DFT results

Q: What does DFT-r2SCAN give for a Ga atom (neighbours O at 1.83, 1.90 and 1.90 Å; nearest metal Zn at 2.93 Å; 1.81 Å from the defect) with the most spin in its sphere at an O vacancy (charge +1; the missing O was bonded to 2 Ga and 1 Zn; nearest metals Ga at 1.8 Å, Zn at 2.2 Å, Ga at 2.3 Å, Zn at 3.1 Å and Ga at 3.1 Å) in non-crystalline In–Ga–Zn oxide with [In]:[Ga]:[Zn] = 1:3:6 (remark: a learned potential made the glass; it may ionize in a larger cell; this form is never the stable one in HSE06)?
A: The local s spin magnetization inside the PAW sphere is 0.135 electrons, the p-projected spin density integrated over the atomic PAW sphere is 0.107 electrons and the d-projected spin population within the atomic PAW sphere is 0.002 electrons.